1. Ge3S2Se2Sn (R3m, #160), (11-20) face, 3.9 Å film: PET-OMat-S (machine-learned potential) surface energy 0.15 J/m2
2. O3-NaTiS2 (R-3m), (11-20) surface, 3.5 Å film: DFT-PBEsol near-Fermi-level density of states (DOS, window half-width ≈ 0.2 eV) 1.197 states/eV per atom
3. Nb5B2As (Fmmm), neutral B vacancy, 32-atom cell, from the pure elements: BEEF-vdW (remark: doubtful: it includes the strain energy of another functional's geometry) defect formation enthalpy ΔH_f 3.28 eV
4. BiS2Sc4Te (Pmmm, #47): DFT-HSE06 (remark: doubtful: it includes the strain energy of another functional's geometry) E_form -1.32 eV atom⁻¹